1. Al$_{20}$As$_{19}$Ga$_3$S$_{20}$Zn$_{18}$ [Cm]: r2SCANh theoretical bandgap energy 0.93 eV
2. LaMgZnTaO6 [P42/n]: HSE06 theoretical bandgap energy 5.17 eV
3. NaO$_3$Tc [Pnma]: r²SCAN theoretical bandgap energy 0.00 eV
4. KAgGeF6 [P312]: QSGW theoretical bandgap energy 9.36 eV
5. O$_3$SnZr [P2$_1$/c]: HSE06 theoretical bandgap energy 3.00 eV
6. lead aluminate [Ama2]: G0W0 with spin-orbit coupling theoretical bandgap energy 5.59 eV
7. Te$_3$Ti$_2$ [R$\bar{3}$]: r2SCAN+rVV10 theoretical bandgap energy 0.00 eV
8. ReSTe [F$\bar{4}$3m]: r²SCAN theoretical bandgap energy 0.24 eV